Within DFT (r2SCAN), AgInS2 (P3m1) is found to have an acceptor ionisation energy in the hydrogen-like model of 38.0 meV, an acceptor Bohr radius of 8.8 angstrom, a shallow-donor binding energy in the hydrogenic effective-mass approximation of 4.9 meV, an effective donor Bohr radius a_D of 71.7 angstrom and a static relative permittivity ε_r screening a point charge of 20.8.

Within r2SCAN+rVV10, CaYBiSe4 (P2/m) is found to have an acceptor ionisation energy in the hydrogen-like model of 23.6 meV, an acceptor Bohr radius of 15.9 angstrom, a shallow-donor binding energy in the hydrogenic effective-mass approximation of 35.4 meV, an effective donor Bohr radius a_D of 10.4 angstrom and a static relative permittivity ε_r screening a point charge of 18.7.

Within DFT (r2SCAN), BiAlO3 (R3m) is found to have an acceptor ionisation energy in the hydrogen-like model of 30.2 meV, an acceptor Bohr radius of 6.7 angstrom, a shallow-donor binding energy in the hydrogenic effective-mass approximation of 4.5 meV, an effective donor Bohr radius a_D of 45.5 angstrom and a static relative permittivity ε_r screening a point charge of 35.8.

BiSiTe3 (R-3) was studied in r2SCAN+rVV10, where its acceptor ionisation energy in the hydrogen-like model equals 23.2 meV, its acceptor Bohr radius equals 12.7 angstrom, its shallow-donor binding energy in the hydrogenic effective-mass approximation equals 5.2 meV, its effective donor Bohr radius a_D equals 63.1 angstrom and its static relative permittivity ε_r screening a point charge equals 22.7.

BiSc(BO3)2 (R-3) was studied in DFT (r2SCAN), where its acceptor ionisation energy in the hydrogen-like model equals 148.6 meV, its acceptor Bohr radius equals 2.8 angstrom, its shallow-donor binding energy in the hydrogenic effective-mass approximation equals 77.1 meV, its effective donor Bohr radius a_D equals 4.9 angstrom and its static relative permittivity ε_r screening a point charge equals 20.0.

Within r2SCAN+rVV10, Ba5P4 (Pnma) is found to have an acceptor ionisation energy in the hydrogen-like model of 46.6 meV, an acceptor Bohr radius of 7.1 angstrom and a static relative permittivity ε_r screening a point charge of 21.8.

Within r2SCAN+rVV10, Bi3InSn2Se8 (C2/m) is found to have an acceptor ionisation energy in the hydrogen-like model of 3.4 meV, an acceptor Bohr radius of 42.7 angstrom and a static relative permittivity ε_r screening a point charge of 49.5.